Simulation summary

We ran PBEsol on the band of the C-C stretch of CH bonded to two C and Ru (mixed with the skeletal bend at Ru bonded to five C and three Si; the lower in wavenumber of 2 such; one mode per cell) at the reacting site after the step Si-H* + RuCp2 → Si-Ru(C5H5)* + CpH on H-saturated Si(100)-2×1 (two H per dimer, one on each Si) (cell area 1.2 nm²) (remark: the product may have lower forms) and found that its harmonic wavenumber is 1105 cm-1.
When the band of the antisymmetric Si-O stretch of O bonded to two Si (one mode per cell) at the reacting site after the step O-H* + Si(nPr)Cl3 → O-Si(nPr)Cl2* + HCl on hydroxylated α-cristobalite SiO<sub>2</sub>(101) (single silanols, 4.9 OH/nm²) (cell area 1.6 nm²) is calculated with PBEsol (remark: such values missed their lab check in r2SCAN+rVV10; the product may have lower forms), the harmonic wavenumber is 1086 cm-1.